crystal  space group  method  remark  formation enthalpy [eV/atom]  experimental value
C36 NbCo2  -  DFT (PBEsol)  -  -0.20  NbCo2 (Fd-3m): formation enthalpy = -13.7 kcal/mol (298 K)
Mg3CoZn9Si5  P-62m  DFT (PBE)  -  0.03  -
rhombohedral GeBiSbSe4  R3m, No. 160  r2SCAN meta-GGA  doubtful: it includes the strain energy of another functional's geometry  -0.26  -
LuNbO4  P-4m2  DFT (PBEsol)  doubtful: it includes the strain energy of another functional's geometry  -3.02  -
orthorhombic Li3Cu3NAs  Pmmm, No. 47  DFT (PBE)  -  0.04  -
tetragonal ordered Sc0.6In0.4N  I4/mmm, No. 139  DFT (PBEsol)  -  -1.17  -
orthorhombic IrMnO4  Cmmm, No. 65  RPBE  not the ground state  -1.19  -
Co2CTe  Pmn21  revPBE  doubtful: it includes the strain energy of another functional's geometry  0.30  -
trigonal Ta3W3Al2C4  P-3m1, No. 164  LAK  doubtful: it includes the strain energy of another functional's geometry  -0.22  -
orthorhombic Bi4O4Cl3Br  Amm2, No. 38  SevenNet-0+D3(BJ) (machine-learned potential)  -  -1.43  -
tetragonal NaLaVO4  P4/nmm, No. 129  PBE+U  -  -2.94  -
orthorhombic ordered InCl0.5I0.5  Amm2, No. 38  rev-vdW-DF2  -  -0.81  -
MgNiTe4  P21/c  DFT-LDA  doubtful: it includes the strain energy of another functional's geometry  -0.31  -
orthorhombic SiC  Pmma, No. 51  PET-OMAD-S (machine-learned potential)  doubtful: it relaxed to a cell whose proportions differ from the given one's by over 8%  0.49  SiC (phase not stated): formation enthalpy = -62.76 kJ/mol (298 K)
trigonal Cu2MgHfS4  P-3m1, No. 164  revPBE  doubtful: it includes the strain energy of another functional's geometry  -0.71  -
tetragonal WRuGeSi3  P4mm, No. 99  SevenNet-l3i5 (machine-learned potential)  -  -0.27  -
tetragonal Fe6CoPt  P4/mmm, No. 123  DFT (PBE)  -  -0.06  -
monoclinic HfNb5N6  C2/m, No. 12  MACE-MPA-0 (machine-learned potential)  -  -1.12  -
trigonal YSc2N3  P-3m1, No. 164  PW91  doubtful: it includes the strain energy of another functional's geometry  -1.86  -
trigonal Al2HfZrSi2  P-3m1, No. 164  DFT (PBE)  -  -0.29  -
monoclinic ZrGe3O8  P2/m, No. 10  vdW-DF-cx  doubtful: it includes the strain energy of another functional's geometry  -2.12  -
monoclinic In4HfZrSi2O14  Cm, No. 8  DFT (PBEsol)  doubtful: it includes the strain energy of another functional's geometry  -2.44  -
MgHf11Si8  P4/m  PET-OMat-S (machine-learned potential)  -  -0.74  -
Pb2AsTaS6  C2/m  SevenNet-l3i5 (machine-learned potential)  -  -0.48  -
tetragonal Sr2ZrNbO6  P4/mmm, No. 123  DFT-LDA  doubtful: it includes the strain energy of another functional's geometry  -3.54  -
FeNiB2  Pmn21  PET-OMat-S (machine-learned potential)  doubtful: it relaxed to a cell whose proportions differ from the given one's by over 8%  -0.30  -
GaB5N4As2  Amm2  DFT-LDA  doubtful: it includes the strain energy of another functional's geometry  -0.30  -
rhombohedral V2CSi  R-3m, No. 166  revTPSS  doubtful: it includes the strain energy of another functional's geometry  -0.54  -
cubic BaSrNb2O6  Fm-3m, No. 225  DFT (PBE)  doubtful: it includes the strain energy of another functional's geometry  -2.84  -
tetragonal Pb2NbZrO6  P4/mmm, No. 123  LAK  doubtful: it includes the strain energy of another functional's geometry  -2.52  -
monoclinic SnWO5  Pm, No. 6  RPBE  doubtful: it includes the strain energy of another functional's geometry  -1.61  -
cubic ordered Cd0.25Zn0.75S  P-43m, No. 215  MACE-MPA-0 (machine-learned potential)  -  -0.76  -